Calculated properties

r²SCAN+rVV10 gives Tl₃Dy₂AcTe₆ in C2/m a Dy–Te nearest-neighbor distance of 3.09 Å, an Ac–Te nearest-neighbor distance of 3.28 Å and a Tl–Te nearest-neighbor distance of 3.36 Å.

r²SCAN+rVV10 gives KCr₂Te₄ in P2/m a saturation magnetization of 0.29 T and a spin polarization of the density of states at the Fermi level of 39 %.

r²SCAN+rVV10 predicts that C₁₀H₂₄CdCl₂N₄S₂ in P1̄ has a modulus of rigidity of 5.6 GPa, a modulus of elasticity of 15.0 GPa, a Poisson's ratio of 0.34, a density of 1.69 g/cm^3, a bulk modulus of 14.8 GPa and a universal anisotropy of 1.2.

r²SCAN gives MgIn2GaSn2 in Ibam an average QTAIM charge of Mg of 1.51 e, an average QTAIM charge of In of 0.08 e, an average QTAIM charge of Ga of -0.11 e and an average QTAIM charge of Sn of -0.78 e.

r²SCAN+U gives Sr₂Pb₂CuFeO₆ in Pmc2₁ an effective electron mass in the c direction of 0.67 m₀, an electron effective mass along [100] of 0.93 m₀ and an effective mass of electrons along the crystallographic b axis of 1.0 m₀.

r²SCAN gives In₂Sn in I4/mmm a reflectivity for light of wavelength 450 nm of 89 %, a reflectivity for light of wavelength 550 nm of 88 %, a reflectivity for light of wavelength 633 nm of 89 % and a reflectivity for light of wavelength 650 nm of 89 %.

r²SCAN+U gives Ra₂Cu(OH)₆ in P2₁/c a Cu-projected spin moment magnitude from a calculation with spin-orbit coupling of 0.70 Bohr magnetons and a total spin moment M_spin with spin–orbit coupling (SOC) of 1.00 μB per formula unit.

r²SCAN gives TaRu₂P in Cmcm an enthalpy of formation of -0.6 eV/atom.

r²SCAN gives Ca₄PdGe₃ in Pmm2 a modulus of rigidity of 29.2 GPa, a modulus of elasticity of 73.2 GPa, a Poisson's ratio of 0.25, a density of 4.05 g/cm^3, a bulk modulus of 49.0 GPa and a universal anisotropy of 0.08.

r²SCAN gives Y₃Au₂Al₇ in Cmmm an average interband contribution to Im(ε) in the 800–2500 nm range of 34.

r²SCAN gives YRh₄Ga₆ in P6̄m2 a C11 of 190 GPa, a C12 of 125 GPa, a C13 of 129 GPa, a C33 of 185 GPa and a C44 of 42.2 GPa.

r²SCAN+rVV10 predicts that As₂Se₂S in P1̄ has an electron mass 4° off the a-axis of 0.24 m₀, an effective mass of electrons (17° from the normal to the a–c plane) of 1.1 m₀ and an electron effective mass at 15° from the normal to the ab plane of 2.1 m₀.

r²SCAN gives BaYCuS₃ in P2₁/m a compression modulus of 57 GPa.

r²SCAN gives YRh₃Sn₂ in P6mm an Im ε_inter at ħω = 3 eV of 11 and an Im ε_inter at ħω = 5 eV of 8.6.

r²SCAN gives Cu₂HgSiTeS₃ in Cm a C44 of 35.7 GPa, a C55 of 35.7 GPa, a C66 of 18.0 GPa, a C15 of -1.1 GPa, a C25 of -2.1 GPa and a C35 of 0.5 GPa.

r²SCAN+rVV10 predicts that BaPd₂SnBi in P2₁/m has an unscreened free-carrier plasma energy ħω_p of 3.94 eV, a smallest principal Drude plasma energy ħω_p of 2.48 eV, a position of the lowest plasmon resonance of 11.23 eV, a Q_LSP (−ε′/ε″) at 633 nm of 0.50, a solar absorptance α_s (opaque) of 42 % and a fraction of daylight transmitted by a 10-nm-thick film of 40 %.